DFT results

* spinel cadmium indium sulfide: r²SCAN with the gap of HSE06, with independent particles optical constant k of the film at 633 nm 0.00, film refractive index at 633 nm 2.63
* MgZnTe₂ (space group #122): r²SCAN with the gap of HSE06, with independent particles optical constant k of the film at 633 nm 0.00, film refractive index at 633 nm 2.65
* Pb2TiSnO6 (space group P4mm): r²SCAN with the gap of HSE06, with independent particles optical constant k of the film at 633 nm 0.00, film refractive index at 633 nm 2.42
* MgHfN₂ (space group #141): r²SCAN with the gap of HSE06, with independent particles optical constant k of the film at 633 nm 0.00, film refractive index at 633 nm 2.76
* LaBiO2Se (space group Cmcm): r²SCAN with the gap of HSE06, with independent particles optical constant k of the film at 633 nm 0.00, film refractive index at 633 nm 2.77